DFT results

* vacancy-compensated Sc-doped Pca2₁ ZrO$_2$, Sc on 6.25% of cation sites and vacancies on 1.56% of O sites, (111) film, biaxial strain ε = +2%, one quasi-random cation arrangement in a Zr$_{30}$Sc$_2$O$_{63}$ cell: r2SCAN+rVV10 density ρ 5.746 g/cm^3, effective polar optical phonon frequency 277 cm^-1
* titanium-doped Hf$_{0.5}$Zr$_{0.5}$O$_2$ in the polar Pca2_1 phase, Ti on 6.25% of cation sites, (001) film, biaxial strain ε = -2%, one quasi-random cation arrangement in a Hf$_{15}$Zr$_{15}$Ti$_2$O$_{64}$ cell: r2SCAN+rVV10 density ρ 8.297 g/cm^3, effective polar optical phonon frequency 321 cm^-1
* RuAl (space group #221), random substitution of ruthenium by aluminum, 6.1 defects per 100 lattice sites, i.e. 12% of the Ru sublattice: DFT (PBEsol) density ρ 7.36 g/cm^3, ΔV/V$_0$ vs. the defect-free crystal with equal site count (uncertainty ≥ 0.5 percentage points) 1.8 %
* tetragonal (P42/nmc) HfO2 with Sc on 6.25% of the cation sites and compensating vacancies on 1.56% of the O sites, clamped to the polar phase's (111) plane at +3% biaxial strain, in its own lowest orientation, one quasi-random Hf30Sc2O63 cell: r2SCAN+rVV10 (remark: the tetragonal cell is distorted, and is tetragonal only on average) density ρ 9.904 g/cm^3, effective polar optical phonon frequency 256 cm^-1
* NiSi$_2$ (space group #225), randomly distributed N interstitials, concentration of 12.1 per 100 host sites: DFT (PBEsol) (remark: not fully relaxed) density ρ 4.66 g/cm^3, ΔV/V$_0$ vs. the defect-free crystal with equal site count (uncertainty ≥ 0.5 percentage points) 9.1 %
* vacancy-compensated Ba-doped Pca2₁ Hf$_{0.75}$Zr$_{0.25}$O$_2$, Ba on 3.12% of cation sites and vacancies on 1.56% of O sites, fully relaxed, single Hf$_{23}$Zr$_8$BaO$_{63}$ SQS: r2SCAN+rVV10 density ρ 9.231 g/cm^3, effective polar optical phonon frequency 304 cm^-1
* amorphous Mo30Si45N25, melt-quenched: DFT (PBEsol) (remark: a learned potential made the glass) density (ρ) 5.65 g/cm^3
* solid Co(C12H13)2 (C12H13 has SMILES Cc1cc2c(C)ccc(C)[c-]2c1), 1 formula unit per primitive cell of the P$\bar{1}$ molecular crystal: rev-vdW-DF2 density ρ 1.314 g/cm^3
* solid In(C7H13N2)(Me)2 (C7H13N2 has SMILES CN=C(C)C=C(C)[N-]C), molecular crystal, space group P21212, hypothetical packing copied from the Al analogue: rev-vdW-DF2 (remark: the real compound may be bridged, and far less volatile) density ρ 1.567 g/cm^3, length of the shortest crystallographic axis 7.563 Å, second-smallest lattice parameter, median(a, b, c) 8.111 Å, largest lattice constant 9.330 Å
* P21/c ZrO$_2$ with 6.25% of the cations replaced by Ba, charge-balanced by O vacancies at 3.12% site concentration, polar-phase (001) in-plane lattice, ε$_∥$ = -2%, this phase in its lowest-energy epitaxial orientation, single quasirandom Zr$_{30}$Ba$_2$O$_{62}$ supercell: r2SCAN+rVV10 density ρ 6.039 g/cm^3, effective polar optical phonon frequency 350 cm^-1
* monoclinic (P21/c) ZrO2 with Ni on 3.12% of the cation sites and compensating vacancies on 1.56% of the O sites, stress-free, one quasi-random Zr31NiO63 cell: r2SCAN+rVV10 density ρ 5.765 g/cm^3, effective polar optical phonon frequency 348 cm^-1
* Sr-doped tetragonal (P42/nmc) ZrO$_2$ with Sr on 3.12% of cation sites and compensating vacancies on 1.56% of O sites, polar-phase (001) in-plane lattice, ε$_∥$ = -1%, this phase in its lowest-energy epitaxial orientation, single quasirandom Zr$_{31}$SrO$_{63}$ supercell: r2SCAN+rVV10 density ρ 6.066 g/cm^3, effective polar optical phonon frequency 211 cm^-1
* solid Mo(C10H16Si)(CO)3 (C10H16Si has SMILES Cc1ccc([Si](C)(C)C)cc1), molecular crystal, space group P21/c, 4 formula units per primitive cell, hypothetical packing copied from the Cr analogue: rev-vdW-DF2 density ρ 1.597 g/cm^3, length of the crystallographic unique axis 17.717 Å
* polar orthorhombic (Pca21) Hf0.5Zr0.5O2 with La on 3.12% of the cation sites, Al on 3.12% of the cation sites and compensating vacancies on 1.56% of the O sites, stress-free, one quasi-random Hf15Zr15LaAlO63 cell: r2SCAN+rVV10 density ρ 8.080 g/cm^3, effective polar optical phonon frequency 303 cm^-1
* TiSi2 (space group Fddd), randomly placed Ti vacancies, 6.2 per 100 lattice sites, or 19% of the Ti sites: DFT (PBEsol) density ρ 3.89 g/cm^3, ΔV/V$_0$ vs. the defect-free crystal with equal site count (uncertainty ≥ 0.5 percentage points) -1.7 %
* Nb,N-codoped t-Hf$_{0.5}$Zr$_{0.5}$O$_2$ (P42/nmc) with 12.5% Nb on the cation sublattice and 6.25% N on the anion sublattice, fully relaxed, single Hf$_{14}$Zr$_{14}$Nb$_4$O$_{60}$N$_4$ SQS: r2SCAN+rVV10 density ρ 8.013 g/cm^3, effective polar optical phonon frequency 189 cm^-1
* P21/c Hf$_{0.5}$Zr$_{0.5}$O$_2$ with 6.25% of the cations replaced by Sc, charge-balanced by O vacancies at 1.56% site concentration, polar-phase (001) in-plane lattice, ε$_∥$ = -1%, this phase in its lowest-energy epitaxial orientation, single quasirandom Hf$_{15}$Zr$_{15}$Sc$_2$O$_{63}$ supercell: r2SCAN+rVV10 density ρ 7.848 g/cm^3, effective polar optical phonon frequency 360 cm^-1
* wurtzite-structure AlN with 33.3% of its cation sites occupied by Y, fully relaxed, single Al$_{32}$Y$_{16}$N$_{48}$ SQS: r2SCAN+rVV10 density ρ 4.084 g/cm^3, effective polar phonon wavenumber perpendicular to c 541 cm^-1, effective IR-active phonon frequency for E ∥ c 440 cm^-1
* VSi$_2$ (space group #180), random substitution of vanadium by silicon, 5.8 defects per 100 lattice sites, i.e. 17% of the V sublattice: DFT (PBEsol) density ρ 4.49 g/cm^3, ΔV/V$_0$ vs. the defect-free crystal with equal site count (uncertainty ≥ 0.5 percentage points) 1.9 %
* monoclinic (P21/c) Hf0.75Zr0.25O2 with uncompensated vacancies on 4.69% of the O sites, stress-free, one quasi-random Hf24Zr8O61 cell: r2SCAN+rVV10 density ρ 9.086 g/cm^3, effective polar optical phonon frequency 354 cm^-1
* amorphous Cu$_{65}$Al$_{35}$ (a-Cu$_{65}$Al$_{35}$), amorphized by a melt-quench cycle: DFT (PBEsol) (remark: one sample is partly crystalline; a learned potential made the glass) density (ρ) 6.62 g/cm^3
* wurtzite-structure GaN with 16.7% of its cation sites occupied by Lu, (0001) film, biaxial strain ε = +1%, one quasi-random cation arrangement in a Ga$_{40}$Lu$_8$N$_{48}$ cell: r2SCAN+rVV10 density ρ 6.883 g/cm^3, effective polar phonon wavenumber perpendicular to c 520 cm^-1, effective IR-active phonon frequency for E ∥ c 471 cm^-1
* solid Os(tfac)2(CO)2, molecular crystal, space group P-1, 2 formula units per primitive cell, hypothetical packing copied from the Ru analogue, an ordered model of a disordered crystal: rev-vdW-DF2 density ρ 2.315 g/cm^3
* wurtzite-type GaN, (0001) film, equibiaxial strain -2% (tensile positive): r2SCAN+rVV10 density ρ 6.341 g/cm^3, effective polar phonon wavenumber perpendicular to c 585 cm^-1, effective IR-active phonon frequency for E ∥ c 557 cm^-1
* P21/c HfO$_2$ with 3.12% of the cations replaced by Ba, charge-balanced by O vacancies at 1.56% site concentration, polar-phase (001) in-plane lattice, ε$_∥$ = -3%, this phase in its lowest-energy epitaxial orientation, single quasirandom Hf$_{31}$BaO$_{63}$ supercell: r2SCAN+rVV10 density ρ 10.470 g/cm^3, effective polar optical phonon frequency 362 cm^-1
* P21/c Hf$_{0.5}$Zr$_{0.5}$O$_2$ with 6.25% of the cations replaced by Er, charge-balanced by O vacancies at 1.56% site concentration, polar-phase (001) in-plane lattice, ε$_∥$ = 0%, this phase in its lowest-energy epitaxial orientation, single quasirandom Hf$_{15}$Zr$_{15}$Er$_2$O$_{63}$ supercell: r2SCAN+rVV10 density ρ 8.036 g/cm^3, effective polar optical phonon frequency 347 cm^-1
* La-doped tetragonal (P42/nmc) HfO$_2$ with La on 6.25% of cation sites and compensating vacancies on 1.56% of O sites, polar-phase (001) in-plane lattice, ε$_∥$ = -3%, this phase in its lowest-energy epitaxial orientation, single quasirandom Hf$_{30}$La$_2$O$_{63}$ supercell: r2SCAN+rVV10 (remark: the tetragonal cell is distorted, and is tetragonal only on average) density ρ 10.591 g/cm^3, effective polar optical phonon frequency 251 cm^-1
* tungsten-doped monoclinic Hf$_{0.5}$Zr$_{0.5}$O$_2$, S.G. P21/c, cation-site fractions 12.5% W and 6.25% compensating vacancies, fully relaxed, single Zr$_{14}$Hf$_{12}$W$_4$O$_{64}$ SQS: r2SCAN+rVV10 density ρ 7.811 g/cm^3, effective polar optical phonon frequency 344 cm^-1
* Co (space group #194), randomly distributed H interstitials, 3.1 for every 100 sites of the host lattice, starting from ferromagnetic order: DFT (PBEsol) density ρ 9.44 g/cm^3, ΔV/V$_0$ vs. the defect-free crystal with equal site count (uncertainty ≥ 0.5 percentage points) 0.7 %
* TiN (space group #225), random substitution of nitrogen by hydrogen, 12.0 defects per 100 lattice sites, i.e. 24% of the N sublattice: DFT (PBEsol) density ρ 5.26 g/cm^3, ΔV/V$_0$ vs. the defect-free crystal with equal site count (uncertainty ≥ 0.5 percentage points) -0.6 %
* tetragonal (P42/nmc) HfO2 with La on 6.25% of the cation sites, Al on 6.25% of the cation sites and compensating vacancies on 3.12% of the O sites, stress-free, one quasi-random Hf28La2Al2O62 cell: r2SCAN+rVV10 (remark: the tetragonal cell is distorted, and is tetragonal only on average) density ρ 9.870 g/cm^3, effective polar optical phonon frequency 269 cm^-1
* Si-doped monoclinic Hf$_{0.5}$Zr$_{0.5}$O$_2$ (P21/c) with 6.25% of cation sites substituted, polar-phase (001) in-plane lattice, ε$_∥$ = +1%, this phase in its lowest-energy epitaxial orientation, single quasirandom Hf$_{15}$Zr$_{15}$Si$_2$O$_{64}$ supercell: r2SCAN+rVV10 density ρ 7.738 g/cm^3, effective polar optical phonon frequency 353 cm^-1